Computed values

formula  symmetry  expt.  functional  result
ZnGa₂Sn₂S₈  No. 81  -  r2SCAN+rVV10  density 3.85 g/cm³; cohesive energy 3.66 eV/atom
RbGeBr3  P21/m  -  r2SCAN+rVV10  density 3.91 g/cm³; energy above competing phases -5 meV/atom; cohesive energy 3.05 eV/atom
Lu2ScGa5O12  I41/acd  -  r2SCAN meta-GGA  density 7.01 g/cm³; energy above competing phases 19 meV/atom; cohesive energy 5.81 eV/atom
NaCl-type TlI  -  TlI (Cmcm): density = 7.1 g/cm³ (298 K), cohesive energy = 425 kJ/mol (heats of formation)  r2SCAN+rVV10  density 6.55 g/cm³; energy above competing phases 20 meV/atom; cohesive energy 2.61 eV/atom
RbLuO₂  No. 166  density = 7.6 g/cm³  r2SCAN meta-GGA  density 7.47 g/cm³; energy above competing phases -98 meV/atom; cohesive energy 5.64 eV/atom
BaY₂Se₄  No. 62  density = 5.17 g/cm³ (CaFe2O4 type, X-ray)  r2SCAN+rVV10  density 5.21 g/cm³; energy above competing phases -74 meV/atom; cohesive energy 5.43 eV/atom
InGa₃N₄  No. 186  -  r2SCAN meta-GGA  density 6.39 g/cm³; energy above competing phases 29 meV/atom; cohesive energy 4.24 eV/atom
MgAl₂Te₄  No. 156  -  vdW-DF3-opt2  density 4.52 g/cm³; energy above competing phases 30 meV/atom
MgMnCu₂As₂  No. 99  -  r2SCAN meta-GGA  density 6.20 g/cm³; energy above competing phases 55 meV/atom; cohesive energy 3.40 eV/atom; states at Fermi level 0.02 per eV per atom
Cs₃Cu₈Se₆  No. 12  -  r2SCAN meta-GGA  density 5.99 g/cm³; energy above competing phases 17 meV/atom; cohesive energy 3.41 eV/atom; states at Fermi level 0.32 per eV per atom
delafossite AgScO2  R-3m  -  r2SCAN meta-GGA  density 5.57 g/cm³; energy above competing phases -32 meV/atom; cohesive energy 5.64 eV/atom
PrMg₂  No. 139  -  r2SCAN meta-GGA  density 3.84 g/cm³; energy above competing phases 67 meV/atom; states at Fermi level 0.83 per eV per atom
IrSi₂  No. 12  -  r2SCAN meta-GGA  density 9.31 g/cm³; cohesive energy 6.03 eV/atom; states at Fermi level 0.138 per eV per atom
La₂Os₂Cl  No. 187  -  r2SCAN meta-GGA  density 8.67 g/cm³; cohesive energy 5.98 eV/atom; states at Fermi level 1.10 per eV per atom
NdPS  No. 62  -  r2SCAN meta-GGA  density 5.20 g/cm³; energy above competing phases -61 meV/atom
CaMgCl4  P2/m  -  r2SCAN+rVV10  density 2.30 g/cm³; energy above competing phases 38 meV/atom; cohesive energy 4.03 eV/atom
CrB-type ThPt  -  -  r2SCAN meta-GGA  density 14.37 g/cm³; energy above competing phases -135 meV/atom; cohesive energy 7.12 eV/atom; states at Fermi level 0.61 per eV per atom
PbSnTe2  R-3m  -  r2SCAN+rVV10  density 7.31 g/cm³; energy above competing phases 5 meV/atom; cohesive energy 3.28 eV/atom
NiScThN₃  No. 44  -  r2SCAN+rVV10  density 8.42 g/cm³; energy above competing phases 122 meV/atom; cohesive energy 6.36 eV/atom
Na₂CrTiN₄  No. 82  -  r2SCAN meta-GGA  density 3.07 g/cm³; cohesive energy 4.46 eV/atom
SmTc₂B₂  No. 70  -  r2SCAN meta-GGA  density 8.10 g/cm³; energy above competing phases 91 meV/atom; states at Fermi level 0.49 per eV per atom
Ni₂Pd₂As₃Te₂  No. 160  -  r2SCAN meta-GGA  density 7.80 g/cm³; energy above competing phases 75 meV/atom; cohesive energy 3.66 eV/atom; states at Fermi level 0.52 per eV per atom
YZrAs  No. 129  -  DFT (PBE)  density 6.29 g/cm³; energy above competing phases 34 meV/atom; cohesive energy 5.46 eV/atom; states at Fermi level 0.99 per eV per atom
Ti₆N₇  No. 65  -  r2SCAN meta-GGA  density 4.30 g/cm³; cohesive energy 6.40 eV/atom; states at Fermi level 0.271 per eV per atom
InSbO₄  No. 14  InSbO4 (tetragonal, P42/mnm): density = 6.89 g/cm³ (calculated from lattice parameters)  r2SCAN+rVV10  density 6.86 g/cm³; cohesive energy 4.60 eV/atom
rock-salt LaSb  Fm-3m  cohesive energy = 913 kJ/mol (heats of formation)  r2SCAN+rVV10  density 6.21 g/cm³; energy above competing phases -270 meV/atom; cohesive energy 5.03 eV/atom; states at Fermi level 0.07 per eV per atom
ZrV₂Ru₅Ge₂  No. 166  -  r2SCAN meta-GGA  density 9.92 g/cm³; energy above competing phases 31 meV/atom; cohesive energy 5.90 eV/atom; states at Fermi level 0.46 per eV per atom
α-BiB₃O₆  No. 5  density = 5.033 g/cm³ (α, single crystal)  r2SCAN meta-GGA  density 4.93 g/cm³; energy above competing phases 12 meV/atom; cohesive energy 6.09 eV/atom
Na2Y8Au9  I4/mmm  -  r2SCAN+rVV10  density 9.53 g/cm³; energy above competing phases 45 meV/atom; cohesive energy 4.54 eV/atom; states at Fermi level 0.49 per eV per atom
RaBaCuSi  No. 59  -  r2SCAN meta-GGA  density 5.89 g/cm³; energy above competing phases 51 meV/atom; cohesive energy 3.25 eV/atom; states at Fermi level 0.48 per eV per atom
TlZnGaS₄  No. 82  -  r2SCAN+rVV10  density 4.87 g/cm³; cohesive energy 3.41 eV/atom
Ba₂Rh₉B₆  No. 191  -  DFT (PBE)  density 8.55 g/cm³; cohesive energy 5.91 eV/atom; states at Fermi level 0.24 per eV per atom